DFT results

We ran hybrid DFT (HSE06) on a Ge vacancy defect near the (001) Ge/GeO$_2$ interface (distance to interface 2 = 0.1 Å, in a-GeO$_2$, nearest neighbors 1 × Ge, 3 × O) (remark: one site in one model; the defect moves or rebonds away from this site; this method missed its lab check) and found that its isotropic Ge-73 hyperfine coupling of the atom with the most spin (charge state -1) is -150.8 MHz.